[PET-MAD-S 1.6 (machine-learned potential)] Ti5Pt3 [P-4m2] (remark: without LO-TO splitting): highest zone-center phonon = 316 cm⁻¹
[r²SCAN] SrCaTiPtO6 [I-4]: highest zone-centre vibration of the computed cell = 804.7 cm⁻¹